host Al-O bond close to the interface of an amorphous HfO2 film on amorphous Al2O3, 1.3 Å into the amorphous Al2O3 from interface 1, total charge 0, reaction: Al-O + H2 → Al-H + H-O / r²SCAN (remark: one path at one site in one model; the bonds that change differ from those named; only H's modes are counted, with one too many at the saddle; not checked against measurements) / zero-point correction to the forward barrier (with hydrogen) -0.008 eV / zero-point correction to the forward barrier (with deuterium) -0.006 eV / zero-point correction to the reverse barrier (with hydrogen) -0.062 eV / zero-point correction to the reverse barrier (with deuterium) -0.044 eV / zero-point correction to the reaction energy (with hydrogen) 0.054 eV / zero-point correction to the reaction energy (with deuterium) 0.038 eV
O-vacancy defect near the interface of an amorphous HfO2 film on amorphous InGa3Zn2O8, 0.7 Å into the amorphous InGa3Zn2O8 from interface 2, total charge +1, reaction: H in the O vacancy → the vacancy + H on a nearby anion / r²SCAN (remark: one path at one site in one model; may include a change elsewhere in the stack; the products have a lower arrangement; only H's modes are counted; not checked against measurements) / zero-point correction to the forward barrier (with hydrogen) -0.050 eV / zero-point correction to the forward barrier (with deuterium) -0.035 eV / zero-point correction to the reverse barrier (with hydrogen) -0.142 eV / zero-point correction to the reverse barrier (with deuterium) -0.101 eV / zero-point correction to the reaction energy (with hydrogen) 0.092 eV / zero-point correction to the reaction energy (with deuterium) 0.065 eV